r2SCAN+U predicts that the chromium protactinium osmium oxide CrPaOsO6 (No. 163) has a size of the spin moment per chromium atom with spin-orbit interaction included of 2.38 μB, a size of the spin moment per osmium atom with spin-orbit interaction included of 0.90 μB and a total spin moment (SOC included) of 1.11 μB per formula unit.

r2SCAN+rVV10 shifted to the HSE06 gap predicts that Cs2BeSiS4 (Fddd) has a refractive index extrapolated to infinite wavelength of 1.94, an optical permittivity ε_opt of 3.76, a 589 nm refractive index of 1.99, a birefringence Δn at long wavelengths of 0.084, a birefringence (λ = 589 nm) of 0.092 and a V_d of 29.

r2SCAN+rVV10 predicts that ZnN6O14 (No. 43) has an effective electron mass in the a direction of 25 m_e.

r2SCAN+rVV10 gives CsBiZn2Br8 (R-3) an E_hull of 27 meV per atom, a crystal binding energy relative to isolated atoms of 2.67 eV atom⁻¹, a D_calc of 4.78 g/cm3 and a DFT+SOC formation energy of -1.091 eV atom⁻¹.

r2SCAN+U gives the barium zinc chromium fluoride BaZnCrF7 (No. 14) a hole effective mass perpendicular to the ab plane of 33 m_e.

DFT (r2SCAN) predicts that the cerium zirconium tantalum nitride CeZrTaN3 (No. 11) has a cell volume per atom of 12.8 A^3/atom.

DFT (r2SCAN) gives La3RhAg intermetallic (No. 63) an enthalpy of formation of -0.45 eV atom⁻¹.

hybrid DFT (HSE06) gives the silver titanium vanadium telluride Ag2TiV2Te6 (No. 12) a calculated band gap of 0.00 eV.